Computed values

## gas-phase ion-pair formation e⁻ + VO(OiPr) → V(OiPr)⁺ + O⁻ + e⁻
CCSD(T)//ωB97X-D3(BJ) results
remark: not checked against measurements; some of this molecule's thresholds have a large triples correction
thermochemical threshold at 0 K: 11.56 eV

## D022 niobium trialuminide [I4/mmm], TiAl3 prototype, Pearson symbol tI8
GGA-PBEsol results
remark: not checked against measurements
ballistic conductance per unit area across the (001) plane: 0.110 ×10¹⁵ S/m²
ballistic conductance per unit area across the (100) plane: 0.0955 ×10¹⁵ S/m²
ballistic conductance per unit area across the (110) plane: 0.0937 ×10¹⁵ S/m²
ballistic conductance per unit area across the (101) plane: 0.104 ×10¹⁵ S/m²
ballistic conductance per unit area across the (111) plane: 0.0998 ×10¹⁵ S/m²
mean ballistic G/A, averaged over all planes: 0.106 ×10¹⁵ S/m²

## O₂* → 2 O* on acac-precovered Ir(111) (3.1 acac/nm²), 1.61 nm² cell, acac: acetylacetonate
optB88-vdW//rev-vdW-DF2 results
remark: the same calculation in rev-vdW-DF2 missed its lab check on clean surfaces' barriers; the layer rearranges into a lower form than its reference; an adsorbed state may be short-lived; the layer has a lower arrangement that the search missed; the barrier may be far too high, as the path may not begin at the reactant's lowest pose; counts from the reactant's rearranged layer; the top may be too high, as its layer is in a higher form than the reactant's; the search may have missed a lower arrangement of the layer
Ea from the adsorbed reactant: 0.28 eV

## a shorted capacitor of polar (Pca21) ZrO2 (001) between RuAl(110) electrodes, 8 cation planes thick, CsCl-type RuAl strained to fit the film, abrupt single-domain model, polarization counted from cubic fluorite, at the interface that the polarization points away from
r2SCAN+rVV10 results
remark: not checked against measurements
surface density of contacts between the film's Zr and the electrode's Ru: 12.5 per nm²
shortest distance from a film zirconium atom to an electrode ruthenium atom: 2.74 Å
average Zr(film)–Ru(electrode) contact distance: 3.32 Å
surface density of contacts between the film's Zr and the electrode's Al: 6.3 per nm²
shortest distance from a film zirconium atom to an electrode aluminum atom: 2.97 Å
average Zr(film)–Al(electrode) contact distance: 3.08 Å

## neutral Al atom interacting with a neutral Sr atom in vacuum, lowest state found, head-on (180° c.m. scattering), c.m. energies
scalar-relativistic r2SCAN results
remark: not checked against measurements
internuclear separation at closest approach for E = 1000 eV: 0.505 Å
internuclear separation at closest approach for E = 3000 eV: 0.3294 Å

## a-HfO₂ (6.7 OH/nm²), reaction O-[C4H12NSi]* + HfCpCl3 → O-Hf(C5H5)Cl2* + [C4H12NSi]Cl (HfCpCl3 = trichloro(cyclopentadienyl)hafnium) at a full inhibitor layer of bis(dimethylamino)dimethylsilane (bound by SiMe2(NMe2)2 + H* → SiC4H12N* + C2H7N; 1.7 per nm²), 1.19 nm² slab cell, gas phase at 10 Pa
transition-state theory on HSE06-D3(BJ)//r2SCAN+rVV10 results
remark: not checked against measurements; an unconfirmed saddle; one patch of a glass that a learned potential made; with estimated vibrations
decadic logarithm of the rate coefficient in s⁻¹ for reaction out of the adsorbed state at 250 °C: -7.7

## pristine am-InGaZnO₄ surface, C atom (bonded to 3 H and N; C-N 1.47 Å) of intact adsorbed Sn(NMe2)4, θ = 0.86 nm⁻²
PBEsol ΔSCF on r2SCAN+rVV10 geometries results
remark: not checked against measurements; one small patch, and a learned potential made the glass
C 1s XPS peak shift in binding energy, referenced to the C site bonded to 3 H and N in the gas-phase TDMASn precursor: 0.59 eV

## polar orthorhombic zirconium oxide, Re_{Zr} defect
G0W0 from r2SCAN + r2SCAN relaxation energies results
remark: spin-orbit coupling matters here, and is left out; less sure for a partly filled d or f shell; the host's gap may be too narrow; not converged with the cell's size; not checked against measurements
(+3/+2) CTL above the VBM: 1.59 eV

## amorphous ternary oxide containing gallium and zinc in a mole ratio of 2 to 1, Ga atom (neighbours O at 1.76, 1.88 and 1.89 Å; nearest metal Ga at 2.88 Å; 1.39 Å from the defect) with the most spin in its sphere at an O vacancy (charge +1; the missing O was bonded to 2 Ga and 1 Zn; nearest metals Ga at 1.4 Å, Ga at 1.8 Å, Zn at 2.6 Å, Ga at 3.5 Å and Zn at 3.6 Å)
LAK on r2SCAN geometries results
remark: not checked against measurements; a learned potential made the glass; the isotropic part lacks core polarization; this form is never the stable one in HSE06
Fermi contact term of the ⁶⁹Ga nucleus: 959 MHz
smallest-magnitude principal value of the ⁶⁹Ga hyperfine tensor: 897 MHz
⁶⁹Ga hyperfine coupling Ayy (intermediate-magnitude principal value): 899 MHz
⁶⁹Ga hyperfine coupling Azz (largest-magnitude principal value): 1080 MHz

## 3C-SiC [F-43m], Be on Si's site, charge -2
r²SCAN results
separation between the beryllium atom and each of its 4 nearest carbon atoms: 1.90 Å
Be–C bond-stretching force constant (4 nearest C neighbours): 2.4 eV/Å²

## N on O's site in amorphous In-Zn oxide (In:Zn = 1:1), at an O site originally bonded to Zn at 1.96 Å, In at 2.02 Å, In at 2.14 Å
HSE results
remark: a learned potential made the glass; not checked against measurements, and a related check on crystals missed; one site in one model
energy change on filling the oxygen vacancy from ½N₂ (charge 0 before and -1 after, Fermi level at the conduction band edge, negative if favourable): 1.40 eV
energy change on filling the oxygen vacancy from ½N₂ (charge +2 before and -1 after, Fermi level at the conduction band edge, negative if favourable): 1.63 eV

## bcc W(110)/melt-quenched W₅Si₃/bcc W(110) junction with a W₅Si₃ thickness of about 10 Å, mean of 3 small samples, listed from the bottom up, close-packed rows parallel
r²SCAN results
remark: this method missed its lab check; a learned potential made the glass; the film has at least partly crystallized; it has moments that may be an artifact
W_sep,rigid at the weakest cut: 5.00 J m⁻²
work of separation with relaxation, at the weakest rigid cut: 3.95 J m⁻²